Calculated properties

* copper tin phosphide (Cu4SnP10) (R3m): r²SCAN centre of the most intense infrared absorption band 376 1/cm, highest infrared intensity among the vibrational modes 154 km/mol, total infrared intensity 525 km/mol, highest polar LO phonon frequency 494 1/cm
* caesium tetrachloroaurate (C2/c): r2SCAN+rVV10 and r2SCAN centre of the most intense infrared absorption band 349 1/cm, highest infrared intensity among the vibrational modes 122 km/mol, total infrared intensity 328 km/mol, highest polar LO phonon frequency 362 1/cm
* cesium potassium palladium fluoride (CsK2PdF5) (P4/mbm): r²SCAN centre of the most intense infrared absorption band 541 1/cm, highest infrared intensity among the vibrational modes 309 km/mol, total infrared intensity 1316 km/mol, highest polar LO phonon frequency 570 1/cm
* BiCa4NTe (Cmcm): r2SCAN+rVV10 and r2SCAN centre of the most intense infrared absorption band 373 1/cm, highest infrared intensity among the vibrational modes 1405 km/mol, total infrared intensity 5229 km/mol, highest polar LO phonon frequency 440 1/cm